First-principles data

Formula & Symmetry & System & Theory & Result \\
\hline
portlandite CaH₂O₂ & - & +4.5% biaxial strain in the (0001) plane & CHGNet 0.3.0+D3(BJ) (machine-learned potential) & ΔE vs. the undeformed cell 13.00 meV/atom; average in-plane stress (tensile positive) 4.485 GPa \\
PbSn₄Te₅ & #139 & +3% uniaxial strain along [100], other dimensions held & PET-MAD-S 1.6 (machine-learned potential) & ΔE vs. the undeformed cell 5.547 meV/atom; uniaxial stress (tension positive) 1.787 GPa \\
W4S7Se & P3m1 & +1.6% uniaxial strain along [1-100] & PET-OMat-S+D3(BJ) (machine-learned potential) & ΔE vs. the undeformed cell 3.006 meV/atom; uniaxial stress (tension positive) 3.339 GPa \\
GeSi₂O₆ & #5 & -2.4% biaxial strain in the (001) plane & rigid-ion Morse (force field) & ΔE vs. the undeformed cell 3.818 meV/atom; average in-plane stress (tensile positive) -1.935 GPa \\
Fe₇Co & #229 & +2.4% biaxial strain in the (001) plane & PET-OMat-S (machine-learned potential) & ΔE vs. the undeformed cell 10.06 meV/atom; average in-plane stress (tensile positive) 5.692 GPa \\
2H-silicon carbide & #186 & -1% uniaxial strain along [0001] & GFN1-xTB (tight binding) & ΔE vs. the undeformed cell 1.596 meV/atom; uniaxial stress (tension positive) -4.524 GPa \\
Al2GaBAs4 & P-42m & +2.4% biaxial strain in the (001) plane, other dimensions held & GFN1-xTB (tight binding) & ΔE vs. the undeformed cell 11.46 meV/atom; average in-plane stress (tensile positive) 3.583 GPa \\
SrBiO2I & Cmcm & +0.5% biaxial strain in the (010) plane & SevenNet-0 (machine-learned potential) & ΔE vs. the undeformed cell 0.359 meV/atom; average in-plane stress (tensile positive) 0.475 GPa \\
ordered Mg₀.₇₅Zn₀.₂₅O & #166 & -1.5% biaxial strain in the (10-10) plane & optB88-vdW & ΔE vs. the undeformed cell 4.552 meV/atom; average in-plane stress (tensile positive) -5.281 GPa \\
WMoO6 & P4mm & +2% biaxial strain in the (001) plane, other dimensions held & GGA-PBE & ΔE vs. the undeformed cell 15.68 meV/atom; average in-plane stress (tensile positive) 8.764 GPa \\
ordered Ge₀.₅Si₀.₅O₂ & #5 & +1.6% biaxial strain in the (001) plane & MACE-MPA-0 (machine-learned potential) & ΔE vs. the undeformed cell 1.728 meV/atom; average in-plane stress (tensile positive) 1.029 GPa \\
antimony tribromide (SbBr₃) & #12 & -0.8% uniaxial strain along [100] & PBE+D3(BJ) & ΔE vs. the undeformed cell 0.167 meV/atom; uniaxial stress (tension positive) -0.162 GPa \\
θ-alumina & #12 & +2.4% uniaxial strain along [001] & GGA-PBEsol & ΔE vs. the undeformed cell 4.360 meV/atom; uniaxial stress (tension positive) 6.245 GPa \\
LaAgTa₂O₇ & #119 & +2% uniaxial strain along [110], other dimensions held & GGA-PBE & ΔE vs. the undeformed cell 3.374 meV/atom; uniaxial stress (tension positive) 4.026 GPa \\
Bi₄AsTe₄I & #12 & +2% biaxial strain in the (100) plane & PBE+D3 & ΔE vs. the undeformed cell 5.042 meV/atom; average in-plane stress (tensile positive) 1.152 GPa \\
ordered Y₃Sc₀.₅Ga₀.₅N₄ & #10 & +2.4% biaxial strain in the (001) plane & GGA-PBEsol & ΔE vs. the undeformed cell 17.50 meV/atom; average in-plane stress (tensile positive) 8.505 GPa \\
Zr₂HfSnTe₈ & - & freestanding sheet, -1.6% biaxial strain in its plane & MACE-MPA-0 (machine-learned potential) & ΔE vs. the undeformed cell 3.442 meV/atom; average in-plane stress (tensile positive) -0.725 N/m \\
orthorhombic barium hydride & - & +1.2% uniaxial strain along [100] & CHGNet 0.3.0+D3(BJ) (machine-learned potential) & ΔE vs. the undeformed cell 0.200 meV/atom; uniaxial stress (tension positive) 0.302 GPa \\
tungsten trioxide (WO₃) & #63 & +3.6% uniaxial strain along [001], other dimensions held & r²SCAN & ΔE vs. the undeformed cell 23.68 meV/atom; uniaxial stress (tension positive) 15.34 GPa \\
CdSSe4 & Pmn21 & -1.6% uniaxial strain along [100] & MACE-MPA-0+D3(BJ) (machine-learned potential) & ΔE vs. the undeformed cell 0.865 meV/atom; uniaxial stress (tension positive) -0.549 GPa \\
BN & - & sheet, +2.25% biaxial strain in its plane & GGA-PBEsol & ΔE vs. the undeformed cell 28.82 meV/atom; average in-plane stress (tensile positive) 7.275 N/m \\
B1 sodium hydride & - & -2.25% biaxial strain in the (001) plane, other dimensions held & GGA-PBEsol & ΔE vs. the undeformed cell 2.954 meV/atom; average in-plane stress (tensile positive) -1.546 GPa \\
rocksalt magnesium sulfide & #225 & -1.5% uniaxial strain along [001] & SevenNet-l3i5 (machine-learned potential) & ΔE vs. the undeformed cell 1.282 meV/atom; uniaxial stress (tension positive) -1.563 GPa \\
ordered NbS₁.₂₅Se₀.₇₅ & #156 & +3% biaxial strain in the (0001) plane & r2SCAN+D3(BJ) & ΔE vs. the undeformed cell 24.68 meV/atom; average in-plane stress (tensile positive) 6.168 GPa \\
ordered Cd₀.₇₅Zn₀.₂₅Te₀.₅Se₀.₅ & #35 & -0.5% biaxial strain in the (010) plane & Stillinger-Weber (force field) & ΔE vs. the undeformed cell 0.425 meV/atom; average in-plane stress (tensile positive) -0.452 GPa \\
In₃P₂As & #156 & +1.5% biaxial strain in the (0001) plane, other dimensions held & DFT-LDA & ΔE vs. the undeformed cell 5.619 meV/atom; average in-plane stress (tensile positive) 2.251 GPa \\
ordered Ba₀.₅Sr₀.₅HfO₃ & #225 & +3% biaxial strain in the (001) plane & PET-OMAD-S (machine-learned potential) & ΔE vs. the undeformed cell 27.23 meV/atom; average in-plane stress (tensile positive) 9.712 GPa \\
ScGaAlN₃ & #44 & +2% biaxial strain in the (001) plane, other dimensions held & DFT-LDA & ΔE vs. the undeformed cell 13.15 meV/atom; average in-plane stress (tensile positive) 11.33 GPa \\
SnGe₂Se₃ & #8 & +3% shear strain between [001] and [010] & GGA-PBE & ΔE vs. the undeformed cell 0.783 meV/atom; shearing stress 0.310 GPa \\
ordered In₀.₇₅Ga₀.₂₅N & #156 & +0.5% biaxial strain in the (0001) plane & GFN1-xTB (tight binding) & ΔE vs. the undeformed cell 0.355 meV/atom; average in-plane stress (tensile positive) 0.703 GPa \\
TiSnF₈ & - & freestanding sheet, -2% biaxial strain in its plane & GGA-PBE & ΔE vs. the undeformed cell 9.888 meV/atom; average in-plane stress (tensile positive) -2.440 N/m \\
ordered Ba₀.₅Sr₀.₅RuO₃ & #123 & -3% biaxial strain in the (001) plane & SevenNet-l3i5 (machine-learned potential) & ΔE vs. the undeformed cell 20.10 meV/atom; average in-plane stress (tensile positive) -8.212 GPa \\